Computed values

formula  space group  system  functional  mean distance from N to 2 Y neighbours (for the defect's N) [Å]
cubic Y2O3  Ia-3  N on O's site next to a vacancy of Y, charge -3, C1 symmetry  RPBE at r2SCAN's lattice  2.221